{"formula": "strontium rhenium oxide Sr₄Re₆O₁₉", "sg": "Pn3̄", "case": "(100) slab", "xc": "r²SCAN", "surface formation energy [J m⁻²]": 0.93}
{"formula": "Lu4C3", "sg": "I-43d", "case": "temperature: 300, carriers: electrons, doping: 19", "xc": "r²SCAN", "electron mobility μe at 300 K along the second-highest-mobility axis (AMSET) [cm² V⁻¹ s⁻¹]": 128, "fraction of electron scattering due to polar phonons in the pure crystal at 300 K [%]": 88, "electron POP scattering rate at 300 K (undoped crystal) [per ps]": 37.1, "electron mobility at n = 10¹⁹ cm⁻³ and 300 K (AMSET) [cm² V⁻¹ s⁻¹]": 189, "electron conductivity σn at 300 K (10¹⁹ electrons/cm³, AMSET) [S/cm]": 302, "AMSET-calculated best-axis power factor (PF) at 300 K, maximized over electron concentration [μW/(cm K²)]": 22.5}
{"formula": "bismuth indium selenide BiInSe₂", "sg": "P4/mmm", "case": "(201) slab", "xc": "r²SCAN+rVV10", "surface formation energy [J m⁻²]": 0.34}
{"formula": "cesium lead phosphide CsPbP", "sg": "P6₃mc", "case": "temperature: 600, bands: hse06, carriers: holes, doping: 19", "xc": "strained cells' stresses (r²SCAN+rVV10)", "longitudinal elastic constant cl (input to AMSET) [GPa]": 47}